HISS gives a Si dangling bond backed by two C and one N near the nitrided SiO2/4H-SiC(11-20) interface (0.7 Å into the 4H-SiC from interface 2) (remark: one site in one model; shallow levels aren't counted) a stable charge state q at EF = EV (4H-SiC) of 1 e and an equilibrium charge state at EF = EC in 4H-SiC of -1 e.